{"formula": "non-crystalline In-Zn oxide of metal composition In:Zn = 1:2", "case": "In atom (bonded to 6 O; 3.80 Å from the defect) at interstitial H (charge -1; as H on metal; nearest metals Zn at 1.6 Å, In at 1.9 Å, Zn at 2.1 Å, Zn at 2.6 Å and Zn at 3.2 Å)", "xc": "r2SCAN", "remark": "not checked against measurements; a learned potential made the glass; usually not the lowest form at this charge; without the cell's charged background, about 0.2 eV higher per unit of positive charge; with the core hole its sign may differ", "In 1s BE shift (initial state only) vs. mean In BE of the defect-free film [eV]": -0.41, "initial-state In 1s core-level binding energy shift relative to the same atom in the defect-free structure [eV]": -0.11}
{"formula": "non-crystalline In-Zn oxide of metal composition In:Zn = 2:1", "case": "In atom (bonded to 6 O; 3.76 Å from the defect) at an O vacancy (charge 0; the missing O was bonded to 3 In; nearest metals In at 1.7 Å, In at 2.3 Å, In at 2.5 Å, In at 3.0 Å and In at 3.2 Å)", "xc": "r2SCAN", "remark": "not checked against measurements; a learned potential made the glass; the structure isn't a minimum in HSE06; with the core hole its sign may differ", "In 1s BE shift (initial state only) vs. mean In BE of the defect-free film [eV]": -0.37, "initial-state In 1s core-level binding energy shift relative to the same atom in the defect-free structure [eV]": -0.16}
{"formula": "amorphous In-Zn oxide (In:Zn = 5:1)", "case": "In atom (bonded to 5 O; to 6 O without the defect; 3.64 Å from the defect) at interstitial H (charge -1; as a hydroxyl; nearest metals In at 2.6 Å, In at 2.7 Å, In at 2.7 Å, In at 3.0 Å and In at 3.1 Å)", "xc": "r2SCAN", "remark": "not checked against measurements; a learned potential made the glass; it may ionize in a larger cell; metals trap two of the electrons, and in HSE06 such forms are almost never as stable as charge +1; includes a lasting rearrangement of the glass; without the cell's charged background, about 0.2 eV higher per unit of positive charge; with the core hole its sign may differ", "In 1s BE shift (initial state only) vs. mean In BE of the defect-free film [eV]": 0.42, "initial-state In 1s core-level binding energy shift relative to the same atom in the defect-free structure [eV]": 0.31}
{"formula": "non-crystalline In-Ga oxide of metal composition In:Ga = 1:1", "case": "In atom (bonded to 5 O; 3.53 Å from the defect) at interstitial H (charge -1; as H on metal; nearest metals Ga at 1.5 Å, In at 2.0 Å, In at 2.8 Å, Ga at 3.1 Å and In at 3.5 Å)", "xc": "r2SCAN", "remark": "not checked against measurements; a learned potential made the glass; usually not the lowest form at this charge; without the cell's charged background, about 0.2 eV higher per unit of positive charge; with the core hole its sign may differ", "In 1s BE shift (initial state only) vs. mean In BE of the defect-free film [eV]": 0.29, "initial-state In 1s core-level binding energy shift relative to the same atom in the defect-free structure [eV]": -0.02}
{"formula": "a-InGaZnO (In:Ga:Zn = 2:3:1)", "case": "In atom (with a share of the trapped electrons; neighbours O at 2.10, 2.12 and 2.15 Å; nearest metal In at 2.72 Å; 2.02 Å from the defect) at an O vacancy (charge 0; the missing O was bonded to 3 In; nearest metals In at 1.8 Å, In at 2.0 Å, In at 2.5 Å, Zn at 3.4 Å and Ga at 3.5 Å)", "xc": "r2SCAN", "remark": "not checked against measurements; a learned potential made the glass; with the core hole its sign may differ", "In 1s BE shift (initial state only) vs. mean In BE of the defect-free film [eV]": 0.28, "initial-state In 1s core-level binding energy shift relative to the same atom in the defect-free structure [eV]": 0.46}
{"formula": "non-crystalline In-Ga oxide of metal composition In:Ga = 2:1", "case": "In atom (bonded to 5 O and 1 H; to 6 O without the defect; 2.07 Å from the defect) at an O vacancy holding one H (charge -1; as H on metal; the missing O was bonded to 3 In and 1 Ga; nearest metals In at 1.9 Å, Ga at 2.1 Å, In at 2.1 Å, In at 2.6 Å and In at 3.3 Å)", "xc": "r2SCAN", "remark": "not checked against measurements; a learned potential made the glass; the structure isn't a minimum in HSE06; it may ionize in a larger cell; metals trap two of the electrons, and in HSE06 such forms are almost never as stable as charge +1; without the cell's charged background, about 0.2 eV higher per unit of positive charge; with the core hole its sign may differ", "In 1s BE shift (initial state only) vs. mean In BE of the defect-free film [eV]": 0.12, "initial-state In 1s core-level binding energy shift relative to the same atom in the defect-free structure [eV]": -0.10}
{"formula": "non-crystalline In-Zn oxide of metal composition In:Zn = 1:3", "case": "In atom (neighbours O at 2.07, 2.09, 2.09, 2.13 and 2.27 Å; nearest metal Zn at 3.03 Å; 2.8 Å from the defect) at interstitial H (charge +1; as a hydroxyl; nearest metals Zn at 2.4 Å, Zn at 2.5 Å, Zn at 2.7 Å, In at 2.8 Å and Zn at 3.0 Å)", "xc": "r2SCAN", "remark": "not checked against measurements; a learned potential made the glass; without the cell's charged background, about 0.2 eV higher per unit of positive charge; with the core hole its sign may differ", "In 1s BE shift (initial state only) vs. mean In BE of the defect-free film [eV]": 0.14, "initial-state In 1s core-level binding energy shift relative to the same atom in the defect-free structure [eV]": 0.47}
{"formula": "amorphous In-Ga-Zn oxide (In:Ga:Zn = 1:2:1)", "case": "In atom (bonded to 5 O; 3.23 Å from the defect) at an O vacancy with one H 3.3 Å away (charge -1; as H on metal; the missing O was bonded to 2 Ga and 1 Zn; the metals nearest to the vacant site are In at 1.5 Å, Ga at 1.8 Å, Zn at 2.1 Å, In at 3.2 Å and Ga at 3.3 Å)", "xc": "r2SCAN", "remark": "not checked against measurements; a learned potential made the glass; metals trap two of the electrons, and in HSE06 such forms are almost never as stable as charge +1; without the cell's charged background, about 0.2 eV higher per unit of positive charge; with the core hole its sign may differ", "In 1s BE shift (initial state only) vs. mean In BE of the defect-free film [eV]": -0.01, "initial-state In 1s core-level binding energy shift relative to the same atom in the defect-free structure [eV]": 0.03}
{"formula": "a-InGaZnO (In:Ga:Zn = 3:1:2)", "case": "In atom (with a share of the trapped electrons; neighbours O at 2.12, 2.23, 2.33, 2.47 and 2.53 Å; nearest metal In at 3.02 Å; 4.18 Å from the defect) at interstitial H (charge -1; as a hydroxyl; nearest metals Zn at 2.4 Å, Zn at 2.5 Å, Ga at 2.9 Å, Ga at 3.2 Å and In at 3.3 Å)", "xc": "r2SCAN", "remark": "not checked against measurements; a learned potential made the glass; it may ionize in a larger cell; metals trap two of the electrons, and in HSE06 such forms are almost never as stable as charge +1; includes a lasting rearrangement of the glass; without the cell's charged background, about 0.2 eV higher per unit of positive charge; with the core hole its sign may differ", "In 1s BE shift (initial state only) vs. mean In BE of the defect-free film [eV]": -0.02, "initial-state In 1s core-level binding energy shift relative to the same atom in the defect-free structure [eV]": -0.03}
{"formula": "a-InGaZnO (In:Ga:Zn = 3:2:1)", "case": "In atom (bonded to 6 O; 2.85 Å from the defect) at an O vacancy holding two H (charge +2; as one H on metal and a hydroxyl; the missing O was bonded to 3 In and 1 Ga; nearest metals In at 2.1 Å, In at 2.2 Å, Ga at 2.4 Å, In at 2.4 Å and Ga at 3.7 Å)", "xc": "r2SCAN", "remark": "not checked against measurements; a learned potential made the glass; without the cell's charged background, about 0.2 eV higher per unit of positive charge; with the core hole its sign may differ", "In 1s BE shift (initial state only) vs. mean In BE of the defect-free film [eV]": -0.29, "initial-state In 1s core-level binding energy shift relative to the same atom in the defect-free structure [eV]": 0.12}
{"formula": "a-InGaZnO (In:Ga:Zn = 4:1:1)", "case": "In atom (bonded to 6 O; 3.11 Å from the defect) at interstitial H (charge -1; as a hydroxyl; nearest metals Zn at 2.4 Å, In at 2.5 Å, Zn at 2.7 Å, In at 2.8 Å and In at 3.0 Å)", "xc": "r2SCAN", "remark": "not checked against measurements; a learned potential made the glass; it may ionize in a larger cell; metals trap two of the electrons, and in HSE06 such forms are almost never as stable as charge +1; without the cell's charged background, about 0.2 eV higher per unit of positive charge; with the core hole its sign may differ", "In 1s BE shift (initial state only) vs. mean In BE of the defect-free film [eV]": 0.04, "initial-state In 1s core-level binding energy shift relative to the same atom in the defect-free structure [eV]": -0.31}
{"formula": "a-InGaZnO (In:Ga:Zn = 3:1:1)", "case": "In atom (bonded to 5 O; to 6 O without the defect; 3.86 Å from the defect) at an O vacancy holding one H (charge -1; as H on metal; the missing O was bonded to 4 In; nearest metals In at 2.1 Å, In at 2.1 Å, In at 2.5 Å, In at 2.6 Å and In at 2.8 Å)", "xc": "r2SCAN", "remark": "not checked against measurements; a learned potential made the glass; it may ionize in a larger cell; metals trap two of the electrons, and in HSE06 such forms are almost never as stable as charge +1; without the cell's charged background, about 0.2 eV higher per unit of positive charge; with the core hole its sign may differ", "In 1s BE shift (initial state only) vs. mean In BE of the defect-free film [eV]": -0.13, "initial-state In 1s core-level binding energy shift relative to the same atom in the defect-free structure [eV]": -0.30}
{"formula": "a-InGaZnO (In:Ga:Zn = 2:1:2)", "case": "In atom (bonded to 6 O; 2.67 Å from the defect) at interstitial H (charge +1; as a hydroxyl; nearest metals In at 2.6 Å, Zn at 2.7 Å, In at 2.7 Å, Ga at 2.7 Å and In at 3.0 Å)", "xc": "r2SCAN", "remark": "not checked against measurements; a learned potential made the glass; without the cell's charged background, about 0.2 eV higher per unit of positive charge; with the core hole its sign may differ", "In 1s BE shift (initial state only) vs. mean In BE of the defect-free film [eV]": -0.31, "initial-state In 1s core-level binding energy shift relative to the same atom in the defect-free structure [eV]": 0.34}
{"formula": "amorphous In-Ga oxide (In:Ga = 3:1)", "case": "In atom (bonded to 5 O and 1 H; to 6 O without the defect; 2.06 Å from the defect) at interstitial H (charge -1; as H on metal; nearest metals In at 1.8 Å, In at 2.1 Å, In at 2.8 Å, In at 2.9 Å and In at 3.5 Å)", "xc": "r2SCAN", "remark": "not checked against measurements; a learned potential made the glass; usually not the lowest form at this charge; without the cell's charged background, about 0.2 eV higher per unit of positive charge; with the core hole its sign may differ", "In 1s BE shift (initial state only) vs. mean In BE of the defect-free film [eV]": 0.57, "initial-state In 1s core-level binding energy shift relative to the same atom in the defect-free structure [eV]": 0.53}
{"formula": "a-In2O3", "case": "In atom (bonded to 5 O; to 6 O without the defect; 2.62 Å from the defect) at an O vacancy holding two H (charge +2; as one H on metal and a hydroxyl; the missing O was bonded to 4 In; nearest metals In at 2.0 Å, In at 2.3 Å, In at 2.4 Å, In at 2.9 Å and In at 4.0 Å)", "xc": "r2SCAN", "remark": "not checked against measurements; a learned potential made the glass; without the cell's charged background, about 0.2 eV higher per unit of positive charge; with the core hole its sign may differ", "In 1s BE shift (initial state only) vs. mean In BE of the defect-free film [eV]": 0.34, "initial-state In 1s core-level binding energy shift relative to the same atom in the defect-free structure [eV]": 0.37}
{"formula": "amorphous In-Ga oxide (In:Ga = 1:2)", "case": "In atom (bonded to 5 O; 3.03 Å from the defect) at an O vacancy holding two H (charge +2; as one H on metal and a hydroxyl; the missing O was bonded to 1 In and 2 Ga; nearest metals Ga at 1.9 Å, In at 2.2 Å, Ga at 2.5 Å, Ga at 2.8 Å and Ga at 3.6 Å)", "xc": "r2SCAN", "remark": "not checked against measurements; a learned potential made the glass; without the cell's charged background, about 0.2 eV higher per unit of positive charge; with the core hole its sign may differ", "In 1s BE shift (initial state only) vs. mean In BE of the defect-free film [eV]": -0.11, "initial-state In 1s core-level binding energy shift relative to the same atom in the defect-free structure [eV]": 0.16}